When monoclinic AgSbTe in C2/m is calculated with PET-OMat-S (machine-learned potential), the average volume per atom is 29.5 A^3/atom.

When hexagonal Ta4AuC2S in P-6m2 is calculated with r2SCAN meta-GGA, the near-Fermi-level density of states (DOS, window half-width ≈ 0.2 eV) is 0.305 states/eV per atom.

We ran GGA-PBEsol on rhombohedral ordered InP0.75As0.25 in R-3m and found that its B_0 is 81 GPa.

We ran GGA-PBEsol on tetragonal ordered Cs0.5Rb0.5AgS in P4mm and found that its calculated smallest direct gap is 0.711 eV.

We ran GGA-PBEsol on monoclinic CsHgBrI2 in P21/m and found that its average volume per atom is 44.5 A^3/atom.

We ran r2SCAN meta-GGA on LaZnPO in R-3m (-4.5% uniaxial strain along [11-20]) and found that its E(ε) − E(0) is 18.35 meV atom⁻¹ and its longitudinal stress in uniaxial tension (+) or compression (−) is -7.085 GPa.

We ran SOGGA on cubic IrPdSi in F-43m and found that its c44 is 63.67 GPa, its Poisson's ratio (Hill) is 0.336, its longitudinal wave velocity of the polycrystalline aggregate is 5.380 km/s, its polycrystalline transverse sound velocity is 2.672 km/s and its Debye temperature (elastic) is 365.5 K.

We ran SevenNet-0 (machine-learned potential) on rhombohedral TiCrC2 in R3m (remark: without LO-TO splitting) and found that its ω_max(Γ) is 822 cm-1.